{"compound": "bare Cu(111) versus amorphous TiO2 with 4.1 OH per nm²", "system": "initial uptake of tetraisopropoxohafnium with no inhibitor, precursor at 10 Pa", "method": "transition-state theory on optB88-vdW//r2SCAN+rVV10 (no better than guessing on published processes)", "remark": "r2SCAN+rVV10 missed its lab check on sticking probabilities; first steps on ideal surfaces, not a film's selectivity; one patch of a glass that a learned potential made; the limits are for a further step that takes 1 s or no time; this approach missed its lab check on selectivity; uptake on Cu(111) may be too high; uptake on TiO2 may be too high", "lower limit of log10 of the uptake-rate ratio Cu(111)/TiO₂ at 250 °C": -1.0, "lower limit of log10 of the uptake-rate ratio Cu(111)/TiO₂ at 350 °C": -2.1, "upper end of the range of log10(rate on Cu(111) / rate on TiO₂) for uptake at 250 °C": 0.0, "upper end of the range of log10(rate on Cu(111) / rate on TiO₂) for uptake at 350 °C": -0.1}